Computed values

At the r2SCAN-L level, MgCuNiIn in F-43m shows an average volume per atom of 15.1 Å³ per atom.

At the DFT (PBEsol) level, ZrIrGa5 in P4/mmm shows an average volume per atom of 16.9 Å³ per atom.